Calculated properties

crystal & system & functional & remark & ΔBE(Co 2p3/2) vs. the substrate peak [eV] & initial-state component of the Co 2p3/2 binding energy shift with respect to the substrate line [eV] & final-state term of ΔE_B(Co 2p3/2) relative to the substrate peak [eV] \\
\hline
pristine Co(0001) & surface Co atom (bonded to 9 Co, and to S of the adsorbate; 0.1 Å above the adsorbate-free surface's top heavy atom; one of 3 alike) beside reacted SF4 (split into F2S (on Co) and 2 × F (on Co)), coverage = 1.19/nm2 & r²SCAN ΔSCF on r²SCAN+rVV10 geometries & its lab check passed, but had no case like this; other products may be lower; about the mean of a spin-split line & 0.05 & -0.13 & 0.18 \\